First-principles data

Compound & Symmetry & Theory & V (MLIP-relaxed) [Å³ per atom] & MLIP formation energy of the MLIP-relaxed structure [eV atom⁻¹] & MLIP E$_{hull}$ (MLIP-relaxed structure) [meV per atom] \\
\hline
KPbVO$_4$ & P-1 & a learned potential, which relaxed it where DFT didn't & 16.45 & -2.094 & 19 \\
K$_2$Bi$_4$O$_9$ & Cmm2 & the learned potential PET-MAD, at its own relaxed structure and not DFT's & 15.92 & -1.236 & 54 \\
Cu$_3$MoO$_6$ & R-3 & a learned potential, which relaxed it where DFT didn't & 10.87 & -1.014 & 249 \\
La7Pt4As6 & R3m & the learned potential PET-MAD, at its own relaxed structure and not DFT's & 25.78 & -1.545 & 33 \\
Pb$_2$FeBrF$_6$ & P321 & the learned potential PET-OMATPES, at its own relaxed structure and not DFT's & 19.74 & -2.173 & 188 \\
Zr$_3$Nb$_2$Ga$_3$B & P6$_3$/mcm & a learned potential, which relaxed it where DFT didn't & 16.97 & -0.630 & 27 \\
Sc$_3$Pt$_3$Be$_2$ & P6$_3$/mcm & a learned potential, which relaxed it where DFT didn't & 15.88 & -0.780 & 221 \\
BaPt$_2$O$_4$ & C2/m & a learned potential, which relaxed it where DFT didn't & 15.56 & -1.327 & 61 \\
Na$_3$Co$_3$Al$_2$O$_9$ & C2 & the learned potential PET-OMATPES, at its own relaxed structure and not DFT's & 10.09 & -1.972 & 119 \\
Th$_3$OsAs$_2$ & P4/nmm & the learned potential PET-MAD, at its own relaxed structure and not DFT's & 26.35 & -1.139 & 21 \\
W$_5$Si$_2$As & Fmmm & the learned potential PET-MAD, at its own relaxed structure and not DFT's & 14.46 & -0.004 & 132 \\
RbPtTl3 & P63/mmc & the learned potential PET-MAD, at its own relaxed structure and not DFT's & 30.51 & -0.183 & 39 \\
LiTaNi$_2$Sb$_2$ & R3m & the learned potential PET-OMATPES, at its own relaxed structure and not DFT's & 17.33 & -0.449 & -59 \\
Mn$_3$Cr$_2$S$_6$ & P-3m1 & a learned potential, which relaxed it where DFT didn't & 17.56 & -0.954 & 86 \\
Cu7Mn2O8 & C2/m & the learned potential PET-OMATPES, at its own relaxed structure and not DFT's & 12.34 & -1.055 & 24 \\
KTcCuH$_9$ & P1 & the learned potential PET-MAD, at its own relaxed structure and not DFT's & 11.02 & -0.114 & 37 \\
Ba$_2$Zr$_2$TiO$_8$ & Cmm2 & a learned potential, which relaxed it where DFT didn't & 13.69 & -3.551 & 71 \\
Ba$_4$CrSe$_5$ & Pmmn & a learned potential, which relaxed it where DFT didn't & 32.25 & -2.005 & 32 \\
MnClF$_2$ & Imma & a learned potential, which relaxed it where DFT didn't & 15.41 & -2.115 & 133 \\
Na$_5$Fe$_2$P$_4$ & I222 & a learned potential, which relaxed it where DFT didn't & 20.54 & -0.318 & 157 \\
Sc2InCl4F3 & P2/m & a learned potential, which relaxed it where DFT didn't & 23.21 & -2.869 & 18 \\
Hf$_3$TiTe$_2$ & C2/m & the learned potential PET-MAD, at its own relaxed structure and not DFT's & 23.04 & -0.554 & 33 \\
NiFeAsO5 & C2/c & a learned potential, which relaxed it where DFT didn't & 11.52 & -1.531 & 26 \\
CrAsO$_4$ & I4$_1$md & the learned potential PET-OMATPES, at its own relaxed structure and not DFT's & 9.59 & -1.784 & 8 \\
Na$_2$Tl$_3$Mo$_2$I$_{11}$ & P-62m & a learned potential, which relaxed it where DFT didn't & 35.70 & -0.617 & 75 \\
CaNiBi & P4/nmm & the learned potential PET-OMATPES, at its own relaxed structure and not DFT's & 23.54 & -0.463 & 139 \\
Y9Pt4Ge & C2/m & a learned potential, which relaxed it where DFT didn't & 24.84 & -0.871 & 93 \\
Li3SmAl4 & I-42d & the learned potential PET-OMat, at its own relaxed structure and not DFT's & 18.10 & -0.187 & 127 \\
NaEuAu$_5$Ge$_3$ & P4/nmm & the learned potential PET-OMATPES, at its own relaxed structure and not DFT's & 21.27 & -0.358 & 49 \\
MnOF & P41212 & a learned potential, which relaxed it where DFT didn't & 10.56 & -2.359 & 52 \\
FeAsO$_4$ & I4$_1$md & a learned potential, which relaxed it where DFT didn't & 9.61 & -1.531 & 52 \\
Mn$_2$OF$_2$ & I-42d & a learned potential, which relaxed it where DFT didn't & 12.15 & -2.560 & 48 \\